Tl2Cu3RhF12 (space group C2/m) by DFT (r2SCAN) -> site moments (Rh) 0.39 μB
HfPd₈Ga₂ (space group #12) by DFT (r2SCAN) -> interband ε2 (0.5 eV) 87, interband ε2 (0.75 eV) 54, interband ε2 (1 eV) 40, interband ε2 (1.25 eV) 30, interband ε2 (1.5 eV) 23, interband ε2 (2 eV) 19
CaLa4Y3Te8 (space group R-3m) by r2SCAN+rVV10 -> formation energy -1.73 eV per atom
Y₄Ni₂Ge₄Bi (space group #12) by DFT (r2SCAN) -> permittivity at 633 nm (ε1) 2.1, permittivity at 633 nm (ε2) 19
SrAgSb (space group P63/mmc) by r2SCAN+rVV10 -> bulk modulus 50 GPa
HfZr₂Ir₃ (space group #71) by DFT (r2SCAN) -> quadrupole coupling size (Zr) 11.9 MHz, highest NQR line (Zr) 3.18 MHz
SrLa₂Rh (space group #160) by DFT (r2SCAN) -> theoretical band gap 0.00 eV
Ba₃Cu₂Ge₄ (space group #12) by DFT (r2SCAN) -> nearest neighbours (Cu–Ge) 2.43 Å, nearest neighbours (Ba–Cu) 3.47 Å, nearest neighbours (Ba–Ge) 3.49 Å
KMnCl₃·2H₂O (space group #2) by r2SCAN+U -> magnetisation 0.33 T
Y₁₂Ni₆Zn (space group #204) by DFT (r2SCAN) -> plasma frequency 1.43 eV, rms Fermi velocity 1.35 ×10⁵ m/s, resistivity times mean free path 35.4 ×10⁻¹⁶ Ω m², spin polarisation of current -7 %
Li₂RhOsO₆ (space group #146) by DFT (r2SCAN) -> site moments (Os) 0.33 μB
Ca3Mg4In4 (space group Immm) by DFT (r2SCAN) -> resistivity times mean free path along worst axis 27.2 ×10⁻¹⁶ Ω m²
Sc₂Mn₃Si (space group #5) by DFT (r2SCAN) -> nearest neighbours (Mn–Mn) 2.55 Å, nearest neighbours (Mn–Si) 2.56 Å, nearest neighbours (Sc–Si) 2.92 Å
Na₂Ga₂GeS₆ (space group #43) by DFT (r2SCAN) -> elastic constant (C11) 64.6 GPa, elastic constant (C12) 19.9 GPa, elastic constant (C13) 28.5 GPa, elastic constant (C22) 51.9 GPa, elastic constant (C23) 13.8 GPa, elastic constant (C33) 34.4 GPa
Mo₂Ni₆Rh (space group #12) by DFT (r2SCAN) -> states at the Fermi level 0.59 per eV per atom
Nb₂Ni₃Se₈ (space group #55) by DFT (r2SCAN) -> distance to the next valence band 0.00 eV